Simulation summary

1. Mn3TeO6 (manganese orthotellurate) (space group R-3): r2SCAN density 5.36 g/cm³, energy above competing phases 125 meV/atom, cohesive energy 4.58 eV/atom; vs experiment: density = 5.19 g/cm³ (Mg3TeO6 type, pycnometry)